Simulation summary

cubic Zn₂SSe in F4̄3m / DFT-LDA (remark: doubtful: it includes the strain energy of another functional's geometry) / energy relative to the ordered R3m structure 0.068 meV/atom
In2PAs in P-4m2 / GFN1-xTB (tight binding) / energy relative to the ordered R3m structure -4.387 meV/atom
rhombohedral Al₂PSb in R3m, Pm chemical order, 50% hetero-pairs / DFT (PBEsol) / energy relative to the ordered R3m structure 0.000 meV/atom
cubic GaAlAs₂ in F4̄3m / DFT (PBE) / energy relative to the ordered R3m structure 0.008 meV/atom
rhombohedral B₂NP in R3m, Pm chemical order, 50% hetero-pairs / PET-OMat-S (machine-learned potential) / energy relative to the ordered R3m structure 1.243 meV/atom
rhombohedral Cs₂CdSeSO₆ in R3̄m, R3̄m chemical order, 0% hetero-pairs / MACE-MPA-0+D3(BJ) (machine-learned potential) / energy relative to the ordered R3m structure -0.397 meV/atom
Sr2SeSO2 in Pm / vdW-DF-C09 (remark: doubtful: it includes the strain energy of another functional's geometry) / energy relative to the ordered R3m structure -29.76 meV/atom
LiGaSe2 in R3m, Pm order with 50% unlike pairs / revPBE+D3(BJ) / energy relative to the ordered R3m structure 0.000 meV/atom
orthorhombic Al₂NP in Ima2 / DFT-LDA (remark: doubtful: it includes the strain energy of another functional's geometry) / energy relative to the ordered R3m structure -30.66 meV/atom
rhombohedral Y₃Sc₄N₇ in R3̄m, R3̄m chemical order, 14% hetero-pairs / HSEsol (remark: doubtful: it includes the strain energy of another functional's geometry) / energy relative to the ordered R3m structure 1.685 meV/atom
tetragonal InAlP₂ in P4̄m2 / GFN1-xTB (tight binding) / energy relative to the ordered R3m structure 0.503 meV/atom
Sc4In3N7 in R-3m, R-3m order with 43% unlike pairs / PW91 (remark: doubtful: it includes the strain energy of another functional's geometry) / energy relative to the ordered R3m structure 10.41 meV/atom
rhombohedral Mg₄Zn₃O₇ in R3̄m, R3̄m chemical order, 14% hetero-pairs / vdW-DF2 (remark: doubtful: it includes the strain energy of another functional's geometry) / energy relative to the ordered R3m structure 2.309 meV/atom
TiSiC2 in Cm, Pm order with 50% unlike pairs / DFT (PBE) (remark: doubtful: it includes the strain energy of another functional's geometry) / energy relative to the ordered R3m structure -0.019 meV/atom
Ga2PSb in P-4m2 / DFT (PBE) / energy relative to the ordered R3m structure -10.57 meV/atom
cubic zinc tin nitride in F4̄3m / DFT (PBE) / energy relative to the ordered R3m structure 7.154 meV/atom